With rev-vdW-DF2//r2SCAN+rVV10, we obtain for the reaction N-H* + MoOF4 → N-MoF4(OH)* on amorphous Si3N4 film surface with NH2 and NH site densities of 4.3 and 4.3 nm⁻², respectively (A = 1.16 nm² per cell) (remark: not checked against measurements; its edge-sharing tetrahedra may be unusually reactive; one patch of a glass that a learned potential made; the slab has a lower form) a reaction energy (from the separated reactants to the adsorbed products) of -0.20 eV.